Computed values

Compound, System, Theory, Remark, Energy per atom to break the cluster up completely into isolated adatoms on the surface [eV], Detachment energy of one atom to an isolated adatom [eV], Excess energy per atom relative to the bulk metal [eV], Mean adsorption energy per atom relative to free atoms (positive = exothermic) [eV]
3-atom Fe cluster on TiN(111) terminated by a complete O layer at the positions of the next N layer, "lowest-energy isomer identified, without surface reaction", RPBE, the same calculation in r2SCAN+rVV10 missed its lab check; rests on an intact structure that is metastable against reacting with the surface; an idealized termination, 0.07, 0.54, 1.90, 2.37